Simulation summary

[DFT-PBEsol] YCuNiGe2 (I-4m2): lowest optical phonon at the zone centre (negative if imaginary) = 72.83 cm⁻¹, resistivity from phonons at 300 K (in the basal plane) = 16.23 μΩ cm, resistivity from phonons at 300 K (along c) = 8.588 μΩ cm, electron-phonon coupling constant λ = 0.300, electrons' mean free path at 300 K = 9.921 nm
[PET-OMat-S (machine-learned potential)] Li₂N₃Br (No. 127): lowest optical phonon at the zone centre (negative if imaginary) = -134.8 cm⁻¹